DFT results

compound; symmetry; case; theory; formation energy with Fermi level at valence band top (charge 0) [eV]
BeSiAsP; No. 9; antisite As on the P sublattice, in the growth limit that most favours this defect; r2SCAN with HSE06 band edges; 0.08